Simulation summary

* (101)-oriented alpha-cristobalite SiO2 with 4.9 Q3 Si-OH surface sites per nm², band of the Si-O stretch of O bonded to Hf and Si (mixed with the Hf-O stretch of O bonded to Hf and Si; one mode per cell) at the reacting site after the step O-H* + HfCp2Cl2 → O-Hf(C5H5)2Cl* + HCl, 1.6 nm² surface cell: r2SCAN+rVV10 (remark: the product may have lower forms) mean length of the stretching bonds 1.603 Å, Cartesian force constant between the bond's two atoms (along the bond) 26.4 eV/Å², share of the named motion in the band 71 %